First-principles data

Formula	Space group	Method	Theoretical widest gap near the Fermi level [eV]	Theoretical gap between filled and empty levels [eV]
HfSn<sub>2</sub>S<sub>4</sub>Se<sub>2</sub>	P3m1	DFT-HSE06	1.302	1.302
InB<sub>5</sub>Al<sub>2</sub>N<sub>8</sub>	I-4m2	HSE06@PBE	4.513	4.513